r2SCAN+rVV10 run on 2H-WSe2 (space group P63/mmc), interstitial As (remark: the spin is unsure; a lower state may be missing) finished: number of singly occupied orbitals in the +2 charge state = 1, number of singly occupied orbitals in the 0 charge state = 1, number of singly occupied orbitals in the -1 charge state = 0.0, As site-projected magnetic moment inside the PAW augmentation sphere, defect charge +2 = 0.29 μB, As site-projected magnetic moment inside the PAW augmentation sphere, defect charge 0 = 0.00 μB
r²SCAN run on C (space group Fd-3m), lanthanum on a lattice site finished: number of singly occupied orbitals in the +2 charge state = 1, number of singly occupied orbitals in the +1 charge state = 0.0, number of singly occupied orbitals in the 0 charge state = 1, number of singly occupied orbitals in the -1 charge state = 0.0, La site-projected magnetic moment inside the PAW augmentation sphere, defect charge +2 = 0.20 μB, La site-projected magnetic moment inside the PAW augmentation sphere, defect charge 0 = 0.19 μB
r²SCAN run on 4H-SiC (space group P63mc), interstitial W (remark: the spin is unsure; a lower state may be missing) finished: number of singly occupied orbitals in the +4 charge state = 0.0, number of singly occupied orbitals in the +3 charge state = 1, number of singly occupied orbitals in the +2 charge state = 0.0, number of singly occupied orbitals in the +1 charge state = 1, number of singly occupied orbitals in the 0 charge state = 0.0, W site-projected magnetic moment inside the PAW augmentation sphere, defect charge +3 = 0.47 μB
r²SCAN run on trigonal LiNbO3, chlorine atom occupying an oxygen lattice site finished: number of singly occupied orbitals in the +1 charge state = 0.0, number of singly occupied orbitals in the 0 charge state = 1
r²SCAN run on tetragonal GeO2, arsenic atom occupying an oxygen lattice site finished: number of singly occupied orbitals in the +5 charge state = 0.0, number of singly occupied orbitals in the +3 charge state = 0.0, number of singly occupied orbitals in the +1 charge state = 0.0, number of singly occupied orbitals in the 0 charge state = 1, number of singly occupied orbitals in the -1 charge state = 0.0, As site-projected magnetic moment inside the PAW augmentation sphere, defect charge 0 = 0.43 μB
r²SCAN run on anatase TiO2, rhenium atom occupying a titanium lattice site (remark: the spin is unsure) finished: number of singly occupied orbitals in the +3 charge state = 0.0, number of singly occupied orbitals in the +2 charge state = 1, number of singly occupied orbitals in the +1 charge state = 2, number of singly occupied orbitals in the 0 charge state = 3, Re site-projected magnetic moment inside the PAW augmentation sphere, defect charge +2 = 0.78 μB, Re site-projected magnetic moment inside the PAW augmentation sphere, defect charge +1 = 1.47 μB
r²SCAN run on corundum-type Ga2O3, gold atom occupying a gallium lattice site (remark: the spin is unsure) finished: number of singly occupied orbitals in the +2 charge state = 0.0, number of singly occupied orbitals in the +1 charge state = 1, number of singly occupied orbitals in the 0 charge state = 2, number of singly occupied orbitals in the -1 charge state = 1, number of singly occupied orbitals in the -2 charge state = 0.0, Au site-projected magnetic moment inside the PAW augmentation sphere, defect charge +1 = 0.39 μB
r2SCAN+rVV10 run on 1T-HfS2 (space group P-3m1), W on Hf's site (remark: the spin is unsure) finished: number of singly occupied orbitals in the +2 charge state = 0.0, number of singly occupied orbitals in the +1 charge state = 1, number of singly occupied orbitals in the 0 charge state = 2, number of singly occupied orbitals in the -1 charge state = 3, W site-projected magnetic moment inside the PAW augmentation sphere, defect charge +1 = 0.79 μB, W site-projected magnetic moment inside the PAW augmentation sphere, defect charge 0 = 1.45 μB
r²SCAN run on HfZrO4 (space group P21), sodium atom occupying a hafnium lattice site, alloy with an ordered atomic arrangement finished: number of singly occupied orbitals in the +2 charge state = 1, number of singly occupied orbitals in the +1 charge state = 0.0, number of singly occupied orbitals in the 0 charge state = 1, number of singly occupied orbitals in the -1 charge state = 0.0, number of singly occupied orbitals in the -3 charge state = 0.0
r²SCAN run on zinc-blende GaAs (space group F-43m), P on Ga's site finished: number of singly occupied orbitals in the +2 charge state = 0.0, number of singly occupied orbitals in the +1 charge state = 1, number of singly occupied orbitals in the 0 charge state = 0.0, P site-projected magnetic moment inside the PAW augmentation sphere, defect charge +1 = 0.13 μB
r2SCAN+rVV10 run on hexagonal BN, oxygen atom occupying a nitrogen lattice site finished: number of singly occupied orbitals in the +1 charge state = 0.0, number of singly occupied orbitals in the 0 charge state = 1, number of singly occupied orbitals in the -1 charge state = 0.0
r2SCAN+rVV10 run on 2H-WS2, antimony atom occupying a tungsten lattice site finished: number of singly occupied orbitals in the 0 charge state = 1, number of singly occupied orbitals in the -1 charge state = 0.0, number of singly occupied orbitals in the -2 charge state = 1, Sb site-projected magnetic moment inside the PAW augmentation sphere, defect charge 0 = 0.01 μB, Sb site-projected magnetic moment inside the PAW augmentation sphere, defect charge -2 = 0.11 μB
r2SCAN+rVV10 run on 2H-MoS2 (space group P63/mmc), Ca on Mo's site (remark: the spin is unsure) finished: number of singly occupied orbitals in the 0 charge state = 2, Ca site-projected magnetic moment inside the PAW augmentation sphere, defect charge 0 = 0.04 μB
r²SCAN run on CaF2 (space group Fm-3m), interstitial Na (remark: a lower state may be missing) finished: number of singly occupied orbitals in the +1 charge state = 0.0, number of singly occupied orbitals in the 0 charge state = 1
r²SCAN run on ferroelectric LiTaO3 (space group R3c), interstitial F (remark: the spin is unsure; a lower state may be missing) finished: number of singly occupied orbitals in the -1 charge state = 0.0
r²SCAN run on sapphire (Al2O3), selenium atom occupying an oxygen lattice site finished: number of singly occupied orbitals in the +6 charge state = 0.0, number of singly occupied orbitals in the +5 charge state = 1, number of singly occupied orbitals in the +4 charge state = 0.0, number of singly occupied orbitals in the +2 charge state = 0.0, number of singly occupied orbitals in the +1 charge state = 1, number of singly occupied orbitals in the 0 charge state = 0.0